Calculated properties

When Sn4Se3STe4 [Cm] is calculated with r²SCAN+rVV10, the mean distance from S to its 3 nearest neighbours is 2.615 Å and the mean distance from Se to its 3 nearest neighbours is 2.729 Å.